Simulation summary

Q: What does DFT (r2SCAN) give for aluminum on Sc sites in the Al3Sc(111) / N-terminated WC-type TaN(0001) coincidence interface (most favourable site, a single antisite atom per 0.87 nm², 1:4 in-plane cell ratio, misoriented by 0°, TaN strained -1.6%/-1.6%) (remark: an idealized interface, with no sites tried inside the TaN)?
A: The shortest Al-N distance from the antisite atom is 1.99 Å, the Bader charge of the Al antisite atom is 1.65 e, the Hirshfeld magnetic moment of the Al antisite atom is 0.00 μB and the Voronoi volume of the Al antisite atom is 12.1 Å³.